Computed values

AlCl3/α-cristobalite SiO2(101) with 4.9 OCH3 nm⁻², associative (non-dissociative) adsorption at 0.61 nm⁻²
functional: ωB97M-V//r2SCAN+rVV10
remark: not checked against measurements; counts from the monomer, though the vapour can be largely dimers; at best metastable, as a reacted form is lower in r2SCAN+rVV10
E_ads (negative for stable adsorption): -1.70 eV

SiH4 adsorbed on Mo(110) precovered with 6.2 Br per nm², 1.12 nm² cell
functional: RPBE//rev-vdW-DF2
remark: the same calculation in rev-vdW-DF2 missed its lab check on clean surfaces; an adsorbed state may be short-lived; it may split as it lands
adsorption energy (negative values indicate binding): -0.36 eV
ΔΔE_ads vs. clean surface (positive = weaker binding): 1.46 eV